compound & theory & remark & TS Ta···O distance (bond cleavage) [Å] & magnitude of the imaginary frequency at the transition state in the rigid-slab approximation [cm⁻¹] & net adsorbate charge at the transition state from Bader analysis [e] & ZPE(TS) − ZPE(reactant state) [eV] \\
\hline
Ta(CH₃O)₄(NH₃)(ads) → Ta(CH₃O)₃(NH₃)(ads) + CH₃O(ads) on ε-TaN(101̄1) (N termination) & rev-vdW-DF2 & the barrier may be too low, as DFT didn't follow the whole path & 2.76 & 116 & -0.32 & -0.04 \\